Crystal  Space group  System  Theory  Result
Ba₃In₂Bi₄  #12  -  DFT-HSE06  density of states within about 0.4 eV of the Fermi level 0.172 states/eV per atom
CaCuO2  P4/mmm  N substituting for O, 1 in 16  DFT-r2SCAN  density of states within about 0.4 eV of the Fermi level 0.303 states/eV per atom
Rh₃Al₄  #166  neutral hydrogen interstitial (Hᵢ), 28-atom supercell  DFT-HSE06  density of states within about 0.4 eV of the Fermi level 0.320 states/eV per atom
TaMo₄S₁₀  #8  neutral missing sulfur atom (v_{S}) (site 6 of 10), 30-atom supercell  rVV10  density of states within about 0.4 eV of the Fermi level 0.296 states/eV per atom
CoNiCuAl  F-43m  -  SCAN  density of states within about 0.4 eV of the Fermi level 0.779 states/eV per atom
IrPt  P4/nmm  neutral Ir vacancy, 32-atom cell  DFT-PBEsol  density of states within about 0.4 eV of the Fermi level 1.085 states/eV per atom
Pt2AuSn4  R-3m  -  r²SCAN+SOC  density of states within about 0.4 eV of the Fermi level 0.323 states/eV per atom
HfRh₆Al₅  #12  neutral antisite hafnium on the aluminum sublattice (Hf_{Al}) (site 2 of 3), 36-atom supercell  DFT-PBEsol  density of states within about 0.4 eV of the Fermi level 0.415 states/eV per atom
FeRhNi₆  #187  -  DFT-r2SCAN  density of states within about 0.4 eV of the Fermi level 0.946 states/eV per atom; spin polarisation near the Fermi level -65.46 %; largest spin moment on one atom 3.248 μB
Ba3SrPt3  R-3  -  DFT (LDA)  density of states within about 0.4 eV of the Fermi level 0.487 states/eV per atom
Cu9ZnGa2  P4/mmm  -  DFT (LDA)  density of states within about 0.4 eV of the Fermi level 0.286 states/eV per atom
Ru₅Ni₂Al₇  #123  cobalt replacing ruthenium (Co_{Ru}) (next to 8 Al, 2 Ni and 4 Ru), 10% Co doping  DFT-r2SCAN  density of states within about 0.4 eV of the Fermi level 0.497 states/eV per atom